Computed values

formula	space group	system	functional	remark	energy of substitution [eV]
monoclinic Zn2HgSe3	Cc, No. 9	substitutional bismuth impurity at the mercury site, sublattice concentration 1/6	OFR2	doubtful: it includes the strain energy of another functional's geometry	1.30
Cd4ZnSTe4	Cm	As substituting for Te (site 2 of 4), 1 in 12	r²SCAN+SOC	doubtful: it includes the strain energy of another functional's geometry	1.43
NaPd3Ge2	Imma	Pt substituting for Pd (site 2 of 2), 1 in 18	DFT (r2SCAN)	-	-0.09
monoclinic H6AlO4I	C2/c, No. 15	substitutional sulfur impurity at the iodine site, sublattice concentration 1/4	hybrid DFT (HSE06)	-	2.48
orthorhombic CuCrO2 (cuprous chromite)	Cmcm, No. 63	substitutional lead impurity at the copper site, sublattice concentration 1/8	WC	doubtful: it includes the strain energy of another functional's geometry	1.08
Li2PbSnS2Se2	C2	As substituting for S, 1 in 8	hybrid DFT (HSE06)	-	2.28
K2HgSiTe4	I-42m	In substituting for Hg, 1 in 4	rev-vdW-DF2	doubtful: it includes the strain energy of another functional's geometry	-0.23
cubic chromium nitride	-	substitutional gold impurity at the chromium site, sublattice concentration 1/16	MACE-MPA-0 (machine-learned potential)	not the ground state	4.55